First-principles data

Calculations on Pt6Cu5Sb (001) (space group Immm) (17.8 Å film) with PBEsol yield a surface energy of 2.19 J/m². With r²SCAN+SOC, we obtain for Gd substituting for Ti (Gd_Ti) in Ti2C (space group I4_1/amd) (1 in 16) a DOS near EF (about ±0.4 eV) of 0.524 states/eV per atom, a total spin magnetic moment of the cell of 7.426 Bohr magnetons, a highest spin moment of any atom of 6.866 Bohr magnetons and a highest atom-resolved orbital moment mL in absolute value of 0.017 Bohr magnetons. Calculations on Nb3V3Mo6Si4 (space group P1) with r2SCAN yield a crystal density of 7.966 g/cm3, a ⟨dNN⟩ of 2.493 angstrom, a lattice parameter along the a axis of 6.888 angstrom, a lattice parameter b of 6.890 angstrom, a cell length c of 6.914 angstrom and an avg. distance from V to its 14 NNs of 2.831 angstrom. With MS1, we obtain for Pb substituting for In (Pb_In) in Hf3Zr3In (space group P6_3/m) (1 in 4) a DOS near EF (about ±0.4 eV) of 1.014 states/eV per atom. Calculations on a neutral vacant F site (Va_F) in YSeF (space group P4/nmm) (24-atom cell, from the pure elements) with r²SCAN+rVV10 yield a formation enthalpy of 6.33 eV. Calculations on Hf substituting for Pb (Hf_Pb) in PbO2 (space group Pnma) (1 in 8) with r2SCAN (remark: doubtful) yield an energy of substitution of -8.24 eV. With r²SCAN+SOC, we obtain for neutral interstitial Zn (Zn_i) in Hf2Au8Zn (space group C2/m) (33-atom cell) a DOS near EF (about ±0.4 eV) of 0.327 states/eV per atom. With r2SCAN, we obtain for S substituting for Te (S_Te) in Na3TeF (space group Pm-3m) (1 in 8) (remark: doubtful) a real refractive index (193 nm) of 1.909 and an Im(ñ) at 193 nm of 1.640. Calculations on Na substituting for Ba (Na_Ba) in K2NiF4-type Ba2SnO4 (1 in 10) with r²SCAN+D3(BJ)-ATM yield an energy of substitution of 5.05 eV. With PET-MAD-S 1.6 (machine-learned potential), we obtain for a neutral vacant As site (Va_As) (site 3 of 4) in In3Ga3P2As4 (space group P1) (24-atom cell, from the pure elements) a formation enthalpy of 2.17 eV. With BEEF-vdW, we obtain for LiRuO3 (001) (space group Pnma) (10.0 Å film) (remark: doubtful: it includes the strain energy of another functional's geometry) a surface energy of 0.91 J/m². With r2SCAN, we obtain for AgZnGaS3 (010) (space group Cm) (7.6 Å film) a computed energy band gap of 2.43 eV. Calculations on S substituting for O (S_O) (site 3 of 4) in tetragonal Gd2Mo3O12 (1 in 24) with PBEsol yield a total spin magnetic moment of the cell of 28 Bohr magnetons and a highest spin moment of any atom of 6.860 Bohr magnetons. Calculations on Ta2CrMn3 (space group R-3m) with r2SCAN (remark: doubtful) yield a DOS near EF (about ±0.4 eV) of 0.751 states/eV per atom, a spin polarisation near the Fermi level of 25.34 % and a highest spin moment of any atom of 2.339 Bohr magnetons. Calculations on a free-standing 2D crystal of La2GeI2 (space group P-3m1) (3 layers) with rVV10 yield a computed energy band gap of 0.34 eV. With HSE06, we obtain for Li substituting for Pd (Li_Pd) in Sc4RhPd2In (space group R-3m) (1 in 8) a DOS near EF (about ±0.4 eV) of 0.452 states/eV per atom. Calculations on neutral antisite Sb on the Te sublattice (Sb_Te) in Ba4SbTe2Br (space group I4/mmm) (40-atom cell, from the pure elements) with AM05 (remark: doubtful: it includes the strain energy of another functional's geometry) yield a formation enthalpy of 2.16 eV. With LAK, we obtain for Sr2AlGeAs (space group P21/m) an electron effective mass m* of 0.43 m₀. Calculations on a free-standing 2D crystal of AlSCl (space group P3m1) (2 layers) with r²SCAN+D3(BJ) (remark: doubtful) yield a CBM depth below vacuum of 5.61 eV. Calculations on AuBiAs (space group P2_13) with PET-MAD-S 1.6 (machine-learned potential) yield a G_VRH of 22.21 GPa, a Hill-averaged Young's modulus of 60.74 GPa, an elastic constant C11 of 108.4 GPa, an elastic constant C12 of 60.08 GPa, an elastic constant C44 of 21.01 GPa and a Poisson's ratio νH in the Hill approximation of 0.367. With EV93, we obtain for Ga substituting for Fe (Ga_Fe) in LiFeMoO4Cl (space group P2_1/m) (1 in 4) a total spin magnetic moment of the cell of 11 Bohr magnetons and a highest spin moment of any atom of 3.458 Bohr magnetons. Calculations on a (001)-cut slab of Ta4Mo (about 8 Å thick ({100} on the underlying cubic axes), with V for the outermost Ta) with HSE06 yield a WF of 3.29 eV. With HSE06, we obtain for a neutral vacant Ga site (Va_Ga) in Ca3Pd2Ga3Ge (space group P31m) (27-atom cell, from the pure elements) (remark: doubtful: it includes the strain energy of another functional's geometry) a formation enthalpy of 1.06 eV. Calculations on a free-standing 2D crystal of Mo2S3Te (space group P2/m) (1 layer) with HSE06+D3 yield a ⟨dNN⟩ of 2.432 angstrom, a vertical distance between the top and bottom atoms of 3.467 angstrom, a lattice parameter along the a axis of 3.224 angstrom and a lattice parameter b of 5.547 angstrom. Calculations on CaPd2Au4 (101) (space group I4/mmm) (8.4 Å film) with r²SCAN+SOC (remark: doubtful) yield a DOS near EF (about ±0.2 eV) of 0.351 states/eV per atom. With HSE12, we obtain for Zn2CuAg (space group Imma) a V/N of 14.7 Å³/atom. Calculations on Sn substituting for Si (9-fold site) in BaRh6Si4 (space group P-6m2) (12.5% Sn) with PBEsol yield a DOS near EF (about ±0.4 eV) of 0.371 states/eV per atom. With r²SCAN50, we obtain for Cd substituting for Zn (Cd_Zn) in wurtzite-stannite Cu2ZnSnS4 (1 in 4) (remark: doubtful) a computed largest gap near EF of 3.932 eV. With r2SCAN, we obtain for Sc substituting for Ti (site 1 of 2) in NbTi2Si3C6 (space group P3m1) (1 in 6) an energy of substitution of 0.33 eV. Calculations on MnNi2Ga3 (110) (space group P4/mmm) (5.8 Å film) with HSE06 (remark: doubtful) yield a spin polarisation near the Fermi level of -18.24 %. With PBEsol, we obtain for CoPt4Cu5 (space group P-1) a lowest zone-centre optic mode frequency (negative when imaginary) of 74.43 cm⁻¹. Calculations on a free-standing 2D crystal of HfZrSnSe6 (space group R3) (1 layer) with HSE06+D3 yield a computed energy band gap of 0.85 eV.